When C–H bond scission of adsorbed CH to C* and H* on Cu(111) is calculated with harmonic transition-state theory on rev-vdW-DF2 (remark: this method missed its lab check on barriers), the log10 of the rate constant of the forward reaction in s⁻¹ at 200 °C is -5.6, the log10 of the rate constant of the forward reaction in s⁻¹ at 300 °C is -2.3, the log10 of the rate constant of the forward reaction in s⁻¹ at 400 °C is 0.0 and the log10 of the site-normalized backward rate constant in s⁻¹ at unit coverages, 300 °C is 8.1.

When MoO(NH3)Cl4* → MoO(HCl)(NH2)Cl3* on the Mo/N-terminated β-Mo2N(001) surface is calculated with harmonic transition-state theory on RPBE//rev-vdW-DF2, the log10 of the rate constant of the forward reaction in s⁻¹ at 200 °C is -11.6, the log10 of the rate constant of the forward reaction in s⁻¹ at 300 °C is -7.6 and the log10 of the rate constant of the forward reaction in s⁻¹ at 400 °C is -4.7.

We ran harmonic transition-state theory on rev-vdW-DF2 on the decomposition of surface-bound RuO4 to surface-bound RuO3 and O on Ru(0001) with 7.9 coadsorbed H atoms per nm² (supercell area of 1.02 nm²) (remark: this method missed its lab check on clean surfaces' barriers; an adsorbed state may be short-lived; it may split as it lands; no saddle, as the path falls straight to the products; may be too fast, as any rise to the separated fragments isn't counted) and found that its log10 of the rate constant of the forward reaction in s⁻¹ at 200 °C is 13.0, its log10 of the rate constant of the forward reaction in s⁻¹ at 300 °C is 13.1 and its log10 of the rate constant of the forward reaction in s⁻¹ at 400 °C is 13.0.

We ran harmonic transition-state theory on RPBE//rev-vdW-DF2 on SiH3N(CH3)2* → SiH2N(CH3)2* + H* on the Si-terminated TaSi2(10-12) surface and found that its log10 of the rate constant of the forward reaction in s⁻¹ at 200 °C is 12.4, its log10 of the rate constant of the forward reaction in s⁻¹ at 300 °C is 12.5, its log10 of the rate constant of the forward reaction in s⁻¹ at 400 °C is 12.7, its log10 of the site-normalized backward rate constant in s⁻¹ at unit coverages, 300 °C is 8.1 and its log10 of the reactive sticking probability at 300 °C is -2.4.